Simulation summary

## La₂O₂Te (lanthanum oxytelluride) (I4/mmm)
DFT (r2SCAN) results
formation energy: -3.31 eV per atom

## BaY₂Se₃ (P3̄m1)
DFT (r2SCAN) results
formation energy: -2.12 eV per atom

## TiCo₄Al₃ (R3̄m)
DFT (r2SCAN) results
formation energy: -0.55 eV per atom

## Mg₂CdZn₂S₅ (Cmc2₁)
DFT (r2SCAN) results
formation energy: -1.21 eV per atom